First-principles data

amorphous InGaZnO4 (cooled at 270 K/ps), O atom (bonded to 2 In and 2 Zn at 1.99 to 2.50 Å), defect-free, quenched sample 2 by r2SCAN (remark: such values missed their lab check; a learned potential made the glass; the sign means little, as η is near 1) => oxygen-17 quadrupolar coupling C_Q 3.41 MHz, quadrupolar asymmetry 0.92